Computed values

Crystal & Case & Functional & Remark & Core-level C 1s binding-energy shift (relative to C bonded to 3 H and N in gaseous Hf(NEtMe)4) [eV] & Initial-state part of the C 1s shift (relative to C bonded to 3 H and N in gaseous Hf(NEtMe)4) [eV] & Final-state (screening) part of the C 1s shift (relative to C bonded to 3 H and N in gaseous Hf(NEtMe)4) [eV] \\
\hline
Si(100)-(2×1):H,NH2 with one of each on every dimer and all NH2 along the same edge of the row & C atom (in C9H24HfN3; bonded to 3 H and N; one of 3 alike) of the adsorbed product of the step N-H* + Hf(NEtMe)4 → N-Hf(NEtMe)3* + HNEtMe, surface concentration Γ = 0.85 nm⁻² & r²SCAN ΔSCF on r²SCAN+rVV10 geometries & not checked against measurements; the product may have lower forms & -1.09 & -0.10 & -0.99 \\